When an O atom (bonded to 1 In, 1 Ga and 1 Zn; 3.19 Å from the defect) at an O vacancy holding one H (charge +1; as H on metal; the missing O was bonded to 1 Ga and 3 Zn; nearest metals Ga at 1.9 Å, Zn at 2.1 Å, Zn at 2.7 Å, Zn at 3.3 Å and Zn at 3.4 Å) in amorphous InGaZnO4 of low density (5.53 g/cm³) is calculated with HSE06 on r²SCAN geometries (remark: such values missed their lab check; a learned potential made the glass), the ¹⁷O C_Q is 5.26 MHz.